compound; symmetry; system; method; remark; result
Ru2Pb3S7; C2/m; at 1 GPa; PBEsol; -; near-Fermi-level density of states (DOS, window half-width ≈ 0.4 eV) 0.494 states/eV per atom
Ca3ZnCu2O6; P2/m; -; PBE+D3(BJ); -; near-Fermi-level density of states (DOS, window half-width ≈ 0.4 eV) 0.147 states/eV per atom
VTi3Si8; Amm2; -; PBEsol; -; near-Fermi-level density of states (DOS, window half-width ≈ 0.4 eV) 0.400 states/eV per atom
Pt2GeSi; Pmc2_1; -1.5% uniaxial strain along [010]; PBEsol; -; "near-Fermi-level density of states (DOS, window half-width ≈ 0.4 eV) 0.253 states/eV per atom; energy difference ΔE with respect to the unstrained lattice 1.968 meV/atom; uniaxial tensile stress (negative in compression) -2.521 GPa"
Mo3NbS4Se4; Pm; -; LDA; doubtful; near-Fermi-level density of states (DOS, window half-width ≈ 0.4 eV) 0.250 states/eV per atom
ScB12; Fm-3m; -; LAK; -; near-Fermi-level density of states (DOS, window half-width ≈ 0.4 eV) 0.076 states/eV per atom
HgSnPb2Te4; I4/mmm; -; PBEsol; doubtful; near-Fermi-level density of states (DOS, window half-width ≈ 0.4 eV) 0.281 states/eV per atom
Sn3Si5; Cm; -3.6% uniaxial strain along [100], other dimensions held; LDA; doubtful; "near-Fermi-level density of states (DOS, window half-width ≈ 0.4 eV) 0.123 states/eV per atom; energy difference ΔE with respect to the unstrained lattice 14.39 meV/atom"
PdMnOSe; Pm; on the lattice of CrPdOSe; LDA; -; "near-Fermi-level density of states (DOS, window half-width ≈ 0.4 eV) 0.676 states/eV per atom; maximum atom-resolved spin moment 2.558 μ_B"
AlAg2Co; P3m1; spins alternating (0001) planes; PBEsol; -; "near-Fermi-level density of states (DOS, window half-width ≈ 0.4 eV) 0.679 states/eV per atom; maximum atom-resolved spin moment 1.268 μ_B"
MoWN2; P6_3/mmc; -; PBE; -; near-Fermi-level density of states (DOS, window half-width ≈ 0.4 eV) 0.359 states/eV per atom
WTa2HfC4; R3m; -1% biaxial strain in the (0001) plane; PBEsol; -; "near-Fermi-level density of states (DOS, window half-width ≈ 0.4 eV) 0.301 states/eV per atom; energy difference ΔE with respect to the unstrained lattice 4.569 meV/atom; mean in-plane stress σ∥ (positive = tensile) -6.579 GPa"
RbNb4O5F; P4/mmm; -; SCAN; -; near-Fermi-level density of states (DOS, window half-width ≈ 0.4 eV) 0.199 states/eV per atom
MoRu5; P-3m1; -; PBEsol; -; near-Fermi-level density of states (DOS, window half-width ≈ 0.4 eV) 0.884 states/eV per atom
Al3Te4; Fd-3m; on the lattice of In3Te4; PBEsol; -; near-Fermi-level density of states (DOS, window half-width ≈ 0.4 eV) 0.339 states/eV per atom
MoS2; P21/m; -; r2SCAN+D3(BJ); -; near-Fermi-level density of states (DOS, window half-width ≈ 0.4 eV) 0.290 states/eV per atom